DFT results

DFT (r2SCAN) predicts that RbNaIn₂Br₄ (P2/m) (cell parameters taken from KNaIn₂Br₄) has a relative permittivity ε_r (electronic contribution, averaged over directions) of 3.751 and a zero-frequency electronic refractive index (directional average) of 1.937.
DFT-PBEsol predicts that In₄Co (I4/mmm) has a formation enthalpy of 0.11 eV/atom.
DFT (r2SCAN) predicts that Hg₂AgAlTe₄ (I-42m) has a cell volume per atom of 33.0 Å³ per atom.
hybrid DFT (HSE06) predicts that Ag₃In₂Ge (P6/mmm) has a K_0 of 64 GPa.
HSE03 predicts that BaCa₂Y (P4/mmm) has a lowest zone-center optical phonon frequency (negative if imaginary) of 54.10 cm^-1.
optB88-vdW predicts that L21 TiPd₂In has a lowest zone-center optical phonon frequency (negative if imaginary) of 85.72 cm^-1.
DFT-PBEsol predicts that LuAuO2 (P63/mmc) has a second-order elastic constant C13 of 109.8 GPa, a second-order elastic constant C33 of 324.0 GPa, a second-order elastic constant C44 of 9.98 GPa and a ν_H of 0.391.
GAM predicts that CeLiGe (P6₃/mmc) has an electronic DOS in a window of about ±0.2 eV centered on the Fermi energy of 3.051 states/eV per atom, a degree of spin polarisation around E_F of 83.92 % and a largest atomic spin magnetic moment of 1.121 μB.